DFT results

When Li2TaNbO6 (R3) is calculated with PBEsol, the ε∞ (isotropic average) is 4.372, the zero-frequency electronic refractive index (directional average) is 2.091 and the signed birefringence (nε − nω) is -0.392. When a (112̄0)-oriented CNTi₂ surface (R3̄m) (film 6.0 angstroms in thickness) is calculated with LDA, the E_vac − EF is 4.05 eV. When a neutral Zn vacancy (site 1 of 4) in MgZn2O3 (Cm) (36-atom cell, from the pure elements) is calculated with MACE-MPA-0+D3(BJ) (machine-learned potential), the defect formation enthalpy ΔHf is 4.40 eV. When BiSbSeTe₂ (Pm) is calculated with HSE06, the theoretical band gap Eg is 0.37 eV. We ran PET-OMAD-S (machine-learned potential) on Al₃As₄Ga₂InP₂ (P1) and found that its volume is 22.8 Å^3/atom. When a (101̄0)-oriented film of N₂NbTa (~10 Å thick) is calculated with PBE, the E_vac − EF is 4.16 eV. We ran PET-MAD-S 1.6+D3(BJ) (machine-learned potential) on InSbSe3 (R3m) and found that its E_f is -0.49 eV per atom. We ran MS2 on a (110)-oriented chalcopyrite CuGaSe₂ surface (film 7.9 angstroms in thickness) and found that its electron affinity (EA) is 3.86 eV. As measured, CuGaSe2 (I-42d) has an electron affinity of 4 eV. When In incorporated on the Ga sublattice (InGa) (site 1 of 4) in Ga₄SSe₂Te (P3m1) (1 out of 16) is calculated with PBE+D3(BJ), the substitution energy is 0.44 eV. We ran PBEsol+D3(BJ) on a neutral Cd-site vacancy (VCd) (site 5 of 6) in Cd₆S₃SeTe₂ (P3m1) (36-atom host supercell) and found that its theoretical ε(lowest unoccupied) − ε(highest occupied) is 0.000 eV. When a (101̄0)-oriented Al₄Li₅ surface (P3̄m1) (film 15.4 angstroms in thickness) is calculated with PBE+D3(BJ), the theoretical band gap Eg is 0.00 eV. We ran MACE-MPA-0 (machine-learned potential) on Co₂RuSi₃V₃ (Imm2) (remark: without LO-TO splitting) and found that its top zone-centre optical mode is 320 cm-1. We ran PBEsol on Al2PAs (R3m) and found that its lattice parameter along the a axis is 3.942 Å, its c is 19.32 Å, its calculated density is 3.064 g/cm³, its mean nearest-neighbour distance is 2.393 Å and its shortest interatomic distance is 2.371 Å. When a two-dimensional crystal of 3R-MoSe₂ (5L) is calculated with PBE+D3(BJ), the mean nearest-neighbour distance is 2.526 Å, the vertical distance between the top and bottom atoms is 28.70 Å and the mean layer spacing is 6.339 Å. We ran PBEsol on a neutral P antisite on the N site (PN) in B₂NP (P3m1) (relative to the pure elements, supercell of 36 atoms) and found that its defect formation enthalpy ΔHf is 0.37 eV. When a (110)-oriented AlCo₂Fe surface (P4/mmm) (film 6.1 angstroms in thickness) is calculated with PBEsol, the theoretical band gap Eg is 0.00 eV.